With PBEsol on HSE06 geometries, we obtain for a complex of a substitutional Al atom and a substitutional S atom in Ge (at the measured lattice, charge 0, spin 1/2, about C3v symmetry, nucleus: S with 1 Al at 2.41 Å and 3 Ge at 2.51 to 2.52 Å, part of the defect, 2.51 Å from the atom with the most spin) (remark: the cell is far too small for this state; sensitive to the k-mesh) a quadrupole coupling eQVzz/h of ³³S of 7.41 MHz and a net spin on the atom (in its Voronoi cell) of 0.051 electrons.
Calculations on a complex of a S dopant on an O site and a Zr dopant on a Si site in alpha-quartz SiO2 (charge -1, spin 1/2, about C1 symmetry, nucleus: S with 1 Si at 2.02 Å and 1 Zr at 2.47 Å, part of the defect, 2.47 Å from the atom with the most spin) with DD-PBE0 on HSE06 geometries yield a quadrupole coupling eQVzz/h of ³³S of -16.8 MHz and a net spin on the atom (in its Voronoi cell) of 0.051 electrons.
Calculations on a complex of a B dopant on an Al site and a S dopant on a N site in AlN (aluminum nitride) (charge 0, spin 1/2, about Cs symmetry, nucleus: S with 3 Al at 2.18 to 2.21 Å, part of the defect, 2.52 Å from the atom with the most spin) with DD-PBE0 on HSE06 geometries (remark: this charge is never the stable one) yield a quadrupole coupling eQVzz/h of ³³S of 6.56 MHz and a net spin on the atom (in its Voronoi cell) of 0.015 electrons.
With DD-PBE0 on HSE06 geometries, we obtain for a complex of a substitutional Al atom and a substitutional S atom in cubic diamond (C) (charge 0, spin 1/2, about Cs symmetry, nucleus: S with 3 C at 1.71 to 1.72 Å and 1 Al at 2.01 Å, part of the defect and with the most spin) a quadrupole coupling eQVzz/h of ³³S of 33.7 MHz and a net spin on the atom (in its Voronoi cell) of 0.315 electrons.
With r2SCAN on HSE06 geometries, we obtain for a complex of a Mg dopant on a Hf site and a S dopant on an O site in monoclinic HfO2 (space group P21/c) (charge +1, spin 1/2, on the O site with 3 Hf at a mean 2.08 Å, about C1 symmetry, nucleus: S with 1 O at 1.61 Å, 1 Mg at 2.43 Å and 2 Hf at 2.70 to 2.95 Å, part of the defect and with the most spin) (remark: this charge is never the stable one) a quadrupole coupling eQVzz/h of ³³S of 49.9 MHz and a net spin on the atom (in its Voronoi cell) of 0.576 electrons.
Calculations on a S dopant on an O site in ordered Hf0.5Zr0.5O2 (space group Pc) (polar orthorhombic phase, Hf and Zr in alternate (001) planes, charge +1, spin 1/2, on the O site with 2 Hf and 1 Zr at a mean 2.11 Å, about C1 symmetry, nucleus: S with 2 Hf at 2.37 to 2.47 Å, 1 Zr at 2.50 Å and 2 O at 2.60 to 2.65 Å, part of the defect and with the most spin) with DD-PBE0 on HSE06 geometries (remark: this charge is never the stable one) yield a quadrupole coupling eQVzz/h of ³³S of -36.5 MHz and a net spin on the atom (in its Voronoi cell) of 0.641 electrons.
Calculations on a complex of a substitutional Ga atom and a substitutional S atom in Si (charge 0, spin 1/2, about C3v symmetry, nucleus: S with 3 Si at 2.39 to 2.40 Å and 1 Ga at 2.59 Å, part of the defect, 2.39 Å from the atom with the most spin) with DD-PBE0 on HSE06 geometries (remark: probably depends on the cell's size) yield a quadrupole coupling eQVzz/h of ³³S of 13.1 MHz and a net spin on the atom (in its Voronoi cell) of 0.046 electrons.
With PBEsol on HSE06 geometries, we obtain for a complex of a Cd dopant on a Ga site and a S dopant on a N site in GaN (gallium nitride) (charge +1, spin 1/2, about C1 symmetry, nucleus: S with 3 Ga at 2.22 to 2.24 Å and 1 Cd at 2.40 Å, part of the defect, 3.48 Å from the atom with the most spin) a quadrupole coupling eQVzz/h of ³³S of 7.17 MHz and a net spin on the atom (in its Voronoi cell) of 0.015 electrons.